First-principles data

1. Mo5Nb (#65), (001) biaxial strain, ε = -1%: PET-MAD-S 1.6 (machine-learned potential) energy relative to the unstrained cell 3.396 meV/atom, mean in-plane stress, positive in tension -3.392 GPa
2. TaVSe5 (I4mm), at 6 GPa: PBE density 5.899 g/cm³, mean distance to the nearest neighbour 2.325 Å, shortest distance from Se to its first shell of neighbours 2.205 Å, longest distance from Se to its first shell of neighbours 2.491 Å, change in volume -33.43 %